wurtzite-type ZnO, (0001) film, equibiaxial strain -2% (tensile positive) / r2SCAN+rVV10 / effective coordination number (ECN) of Zn 4.0 / mean bond length of zinc atoms 1.954 Å / effective coordination number (ECN) of O 4.0 / mean bond length of oxygen atoms 1.954 Å
surface reaction CCHCCHCO_ads → CHCCHC_ads + CO_ads over Ru(0001) / RPBE//rev-vdW-DF2 / energy barrier for the surface reaction from the adsorbed initial state 0.68 eV
β-Si3N4, Ga incorporated on the Si sublattice (Ga(Si)) / HSE (remark: the host's gap may be too narrow; not checked against measurements) / (0/-1) CTL above the VBM 0.65 eV / (0/-1) CTL below the CBM 5.12 eV
ZrSiO4 (space group I41/amd), interstitial H next to interstitial H, in its lowest form at each charge / HSE (remark: the pair may not be bound; not checked against measurements) / (+2/0) charge transition level above the VBM at -1.5% hydrostatic volume change 3.864 eV / (+2/0) charge transition level above the VBM at +1.5% hydrostatic volume change 3.873 eV / ε(+2/0) − E_VBM at -2% biaxial (001) strain 3.907 eV / ε(+2/0) − E_VBM at +2% biaxial (001) strain 3.810 eV / ε(+2/0) − E_VBM for the lowest-energy orientation under [100] uniaxial stress at -1% strain 3.882 eV / ε(+2/0) − E_VBM for the lowest-energy orientation under [100] uniaxial stress at +1% strain 3.859 eV
ZrB2 (space group P6/mmm), W(i) migration / r²SCAN / m_W at the TS 0.0 μB / relaxation volume at the saddle point 32.4 Å³ / shortest W-B interatomic distance at the saddle point 1.95 Å / shortest W-Zr interatomic distance at the saddle point 2.43 Å
In-Ga-Zn oxide (amorphous, 2:1:2 metal atomic ratio), O atom (bonded to 1 In, 1 Ga and 1 Zn; 2.80 Å from the defect) at interstitial H (charge -1; as a hydroxyl; nearest metals Zn at 2.5 Å, In at 2.7 Å, Ga at 2.7 Å, Ga at 2.9 Å and Ga at 3.0 Å) / r²SCAN (remark: such values missed their lab check; a learned potential made the glass; it may ionize in a larger cell; metals trap two of the electrons, and in HSE06 such forms are almost never as stable as charge +1; includes a lasting rearrangement of the glass) / ¹⁷O quadrupolar coupling constant C_Q 3.93 MHz / η_Q 0.82
a 4-atom Pt cluster on bare θ-TaN(0001), ending in Ta, lowest form found, unreacted with the surface / r2SCAN+rVV10 (remark: this method missed its lab check; the program warned about an electronic state; the slab's magnetism may be an artefact; a cluster changed between flat and heaped in this method) / −E_form per atom of the adsorbed cluster, relative to isolated adatoms (positive = stable) 0.00 eV / detachment energy of one atom to an isolated adatom 0.05 eV / per-atom energy with the bulk metal as zero -1.40 eV / per-atom atomization energy of the supported cluster, to free atoms and the bare surface 7.51 eV / fragmentation energy, N → 2 + 2 atoms, both fragments adsorbed 0.26 eV
InN (space group P6_3mc), Holt IDB on the (10-10) plane, translated along the interface relative to the ideal geometry / HSE06 on r2SCAN geometries (remark: not checked against measurements; the cell has little or no gap) / fault energy per unit area 2285 mJ/m²
loss of one O atom from adsorbed MoOCl to the surface, forming MoCl* and O*, on Si-terminated Mo5Si3(110) / RPBE//rev-vdW-DF2 (remark: this method puts whole depositions too far uphill) / surface reaction energy ΔE, each adsorbate in its own cell -0.57 eV
amorphous In-Ga-Zn oxide (In:Ga:Zn = 1:3:2), O atom (bonded to 2 In, 1 Ga and 1 Zn; 3.49 Å from the defect) at an O vacancy holding one H (charge +1; as H on metal; the missing O was bonded to 1 In, 1 Ga and 1 Zn; nearest metals Zn at 1.8 Å, In at 2.2 Å, Ga at 2.7 Å, Zn at 3.3 Å and Zn at 3.7 Å) / r²SCAN (remark: not checked against measurements; a learned potential made the glass; without the cell's charged background, about 0.2 eV higher per unit of positive charge; with the core hole its sign may differ) / initial-state O 1s core-level binding energy shift relative to the O average in the defect-free film 0.49 eV / initial-state O 1s core-level binding energy shift relative to the same atom in the defect-free structure 0.01 eV
HfZrO4 (space group Pc), interstitial O next to interstitial O, an ordered alloy, in its lowest form at each charge / r²SCAN (remark: not checked against measurements) / relaxation volume of the defect with charge +2, electron chemical potential at the VBM 17.5 Å³ / V_rel (q = +2, E_F = CBM) 21.7 Å³ / change in formation energy per unit tensile biaxial strain in the (001) plane for charge state +2 with the Fermi level at the valence band maximum -268 meV/% / strain coefficient of the formation energy for uniaxial stress along [100], tension positive, charge state q = +2, E_F = VBM -121 meV/%
[Zr(NCS)(OH)3(H2O)2]⁰(aq), distorted octahedral, singlet, ligand bound by 1 N; ligand, in any protonation state: thiocyanate / ωB97M-V/SMD//B3LYP-D4 with no outer waters / IAO-derived charge on the zirconium atom 1.68 e / IAO fragment charge of the NCS ligand -0.68 e / mean IAO fragment charge per hydroxido ligand -0.45 e / average net charge per water ligand from IAO population analysis 0.17 e / q_IAO(most positive H) 0.438 e
gas-phase dissociative ionization e⁻ + InMeCl2 → InCl2⁺ + CH3 + 2 e⁻ / B2GP-PLYP-D3(BJ)//ωB97X-D3(BJ) (remark: not checked against measurements) / thermodynamic energy threshold E_thr at 0 K 10.74 eV
alpha-AlF3 (space group R-3c), S incorporated on the F sublattice (S(F)) / HSE (remark: the host's gap may be too narrow; not checked against measurements) / (+1/0) CTL above the VBM 3.90 eV / (+1/0) CTL below the CBM 6.63 eV / (0/-1) CTL above the VBM 6.40 eV / (0/-1) CTL below the CBM 4.14 eV
HfSiO4 on Si(001), O atom (bonded to 3 Hf at 2.02 to 2.33 Å; 2.8 Å into the amorphous HfSiO4 from the interface) in a stack / HSE06 ΔSCF (remark: atoms' shifts narrowly missed their lab check; one small model of the interface) / ΔE_B(O 1s) referenced to the average line position inside the a-HfSiO4 layer -1.05 eV
the reaction ScCp2Cl* + AlH2* → ScCp2* + AlH2Cl* on Al/Sc-terminated Al3Sc(111) / harmonic transition-state theory on RPBE//rev-vdW-DF2 / 200 °C forward rate constant per site at unit coverages, log10(k/s⁻¹) 4.3 / 300 °C forward rate constant per site at unit coverages, log10(k/s⁻¹) 5.8 / 400 °C forward rate constant per site at unit coverages, log10(k/s⁻¹) 6.8 / 300 °C reverse rate constant per site at unit coverages, log10(k/s⁻¹) 10.8
aqueous [Sn(H3SiO4)(OH)5]²⁻, octahedral, singlet, ligand bound by 1 O, protonated at O ×3; ligand, in any protonation state: silicate / ωB97M-V/SMD//B3LYP-D4 with 12 explicit outer waters / total IAO charge of the explicit outer hydration shell -0.61 e
gas-phase dissociation Cu(acac)(N2) → Cu(N2) + acac, acac: acetylacetonato / B2GP-PLYP-D3(BJ)//ωB97X-D3(BJ) (remark: not checked against measurements; a ligand is only loosely held, with no true bond) / dissociation energy at 0 K 4.36 eV
clean Mo(110) surface, reaction TaCl5 → TaCl2* + Cl* + Cl* + Cl* (in which further bonds part too), in-plane cell area 1.12 nm², pressure of the gas 10 Pa / transition-state theory on rev-vdW-DF2//r2SCAN+rVV10 (remark: this method missed its lab check on sticking probabilities; a higher saddle may lie on the way; an upper limit; no saddle was found) / log10 of the reactive sticking probability at 250 °C 0.0
aqueous cleavage of the Sn-O bond of Sn(CH3)(OH)2-OSn(OH)2CH3 (a cluster model of a tin-oxo resist) by water (helped by NH3), microsolvated by 3 additional H2O, c(etchant) = 1 mol/L, bond hydrolysis / ωB97M-V/SMD//B3LYP-D4 (remark: this method missed its lab check; rough, as its top isn't a saddle; the metal has fewer neighbors than in many solids, so may react far more easily than its film; the metal may hold too few waters; ωB97M-V's barriers on metals are below measured ones; forms with a further bridge, which can be much lower, were left out) / gas-phase electronic component of the free-energy barrier at 25 °C 36.6 kJ/mol / continuum solvation component of the Gibbs free energy barrier at 25 °C -5.7 kJ/mol / ΔZPE‡ at 25 °C -6.2 kJ/mol / thermal enthalpy contribution to the Gibbs free energy of activation at 25 °C 0.1 kJ/mol / activation entropy term −TΔS‡ at 25 °C 0.6 kJ/mol
SiOₓ (amorphous, x = 1.5, cell formula Si44O66), one H2O molecule, at the transition state in the bottleneck of one simulation cell, within a ring of 7 Si and 5 O, centered 2.29 Å from the nearest atom of the unperturbed glass, shortest contact H···O 1.67 Å / r2SCAN+rVV10 (remark: the glass is a bond-switching model) / 7th highest harmonic normal-mode frequency of the gas species with the glass network fixed 290 1/cm / 8th highest harmonic normal-mode frequency of the gas species with the glass network fixed 200 1/cm
fcc Cu(111) / D513 Cu2Al3(11-20) junction, layers listed bottom to top, 20:3 commensurate supercell, up to 1.6% strain, close-packed directions misaligned by 13° between successive crystals / r²SCAN (remark: an idealized interface) / lower copper net Bader charge per unit area -4.3 e/nm² / net Bader charge per area of the upper Cu2Al3 4.3 e/nm²
hydroxylated α-cristobalite SiO2(101) (single silanols, 4.9 OH/nm²), band of the O-H stretch of OH bonded to Si (3 modes per cell) at the reacting site after the step Hf-O-H* + ZrCl4 → Hf-O-ZrCl3* + HCl (earlier: HfCl4 binds at O-H and loses Cl as HCl, then H2O replaces the grafted group's Cl with OH, releasing HCl (three times)), 1.6 nm² surface cell / rev-vdW-DF2 (remark: such values missed their lab check in r2SCAN+rVV10; the product may have lower forms) / intensity-weighted band center in the harmonic approximation 3632 1/cm
NH2/H-terminated Si(100)-(2×1) (one of each per dimer, all NH2 on the same side of the dimer row), full inhibitor layer of aniline (bound by aniline → C6H6N* + H*, opening a bond of the surface), 1.18 nm² surface unit cell, packing density 2.5 molecules/nm² / ωB97M-V//r2SCAN+rVV10 (remark: r2SCAN+rVV10 missed its lab check on layers' densities and losses; this layer may not form) / mean per-molecule reaction energy (ΔE) -0.91 eV / reaction energy for refilling the vacancy left by the most weakly bound molecule -0.90 eV
aminated monoclinic HfO2(001) slab with 3.8 NH2 and 3.8 OH per nm², both in bridge sites, N atom (in C6H18HfN3; bonded to 2 C and Hf; one of 2 alike) of the adsorbed product of the step N-H* + Hf(NMe2)4 → N-Hf(NMe2)3* + HNMe2, surface coverage 0.95 nm⁻² / r2SCAN ΔSCF on r2SCAN+rVV10 geometries (remark: not checked against measurements; the surface is metastable, as it has a lower form; the product may have lower forms) / N 1s XPS chemical shift vs. N bonded to 2 C and one Hf in gaseous tetrakis(dimethylamido)hafnium -1.13 eV / initial-state N 1s CLS vs N bonded to 2 C and Hf in Hf(NMe2)4(g) -0.20 eV / core-hole screening contribution to the N 1s core-level shift with respect to N bound to 2 C and Hf in gas-phase TDMAH -0.93 eV
amorphous In2O3 (a-In2O3), O atom (of those within 4 Å) whose 1s level changes most at an O vacancy (charge 0) / LAK with a full core hole on r2SCAN geometries (remark: such values missed their lab check; a learned potential made the glass; most sites may ionize in a larger cell; some sites aren't minima in HSE06; some sites include a lasting rearrangement of the glass) / E_centroid (O K-edge XAS, 528–548 eV, 1 eV broadening, calibrated to expt. ZnO peak, avg. of 12 sites) 538.12 eV / min E_centroid across 12 sites for O K-edge XAS (528–548 eV, 1 eV broadening, calibrated on the measured ZnO peak) 537.61 eV / highest of 12 site-resolved oxygen K-edge absorption centroids (taken from 528 to 548 eV, spectra broadened by 1 eV and calibrated to the experimental ZnO peak) 538.62 eV / 1σ of the O K-edge XANES centroid (N = 12 sites) 0.28 eV / centroid of the O K-edge X-ray absorption spectrum between 528 and 548 eV, broadened by 1 eV, aligned to the experimental peak of ZnO and averaged over the 5 sites where O is coordinated by 3 In 538.15 eV / centroid of the O K-edge X-ray absorption spectrum between 528 and 548 eV, broadened by 1 eV, aligned to the experimental peak of ZnO and averaged over the 7 sites where O is coordinated by 4 In 538.11 eV
In-Ga-Zn oxide (amorphous, 5:1:3 metal atomic ratio), H on metal at an O vacancy holding two H (charge 0) / r²SCAN (remark: such values missed their lab check, which had only other elements; a learned potential made the glass; some sites include a lasting rearrangement of the glass) / site-averaged ²H NMR quadrupolar coupling magnitude C_Q (8 sites) 0.051 MHz / smallest absolute ²H quadrupole coupling constant C_Q among 8 sites 0.034 MHz / ²H nuclear quadrupole coupling constant C_Q (absolute value, maximum over 8 sites) 0.060 MHz / standard deviation (1σ) of the magnitude of the ²H quadrupolar coupling constant C_Q over 8 sites 0.009 MHz
antipolar Pbca-ZrO2 with 6.25% of the host cations replaced by germanium, on a (001) polar-phase template at -2% epitaxial strain, in its own energetically favored orientation, one Zr30Ge2O64 quasirandom configuration / r²SCAN (remark: not checked against measurements) / energy relative to the polar orthorhombic Pca2_1 film 1.0 meV per formula unit
a free-standing (110) film of 4 cation layers cut from rutile (P42/mnm) GeO2, in-plane lattice relaxed, with areas as cut, bare / r2SCAN+rVV10 (remark: not checked against measurements) / CN_eff (cation layer 1 from the surface, two-face average) 5.2 / CN_eff (cation layer 2 from the surface, two-face average) 5.9
the gas-phase reaction TeFCl → TeCl + F / a collision-limit estimate on ωB97M(2)//PBE0-D3(BJ) (remark: not checked against measurements; spin-orbit coupling is treated only roughly) / maximum possible log10 k∞ at 200 °C, k∞ in s⁻¹ -22.0 / maximum possible log10 k∞ at 300 °C, k∞ in s⁻¹ -15.4 / maximum possible log10 k∞ at 400 °C, k∞ in s⁻¹ -10.8
second intermediate in the aqueous cleavage of the B-O bond of B(OH)2-OSi(OH)3 (a cluster model of borosilicate glass) by H2O2 (keeping its O-O bond), 3 further explicit waters, etchant at 1 mol/L, associative path; at this point: adduct / B3LYP-D4/C-PCM / d(B–O) for the bond to the leaving group 1.662 Å
sinoite (Si2N2O), vacancy-B pair (V(O)–B(Si)), charge 0, spin 1/2, about C1 symmetry, nucleus: N with 3 Si at 1.72 to 1.74 Å, 1.74 Å from the atom with the most spin / HSE / principal component of A(¹⁴N) with the smallest absolute value 22.5 MHz / principal component of A(¹⁴N) with the second-largest magnitude 22.9 MHz / principal ¹⁴N hyperfine coupling constant of largest magnitude 35.9 MHz / core polarisation term of the ¹⁴N isotropic HFCC -3.89 MHz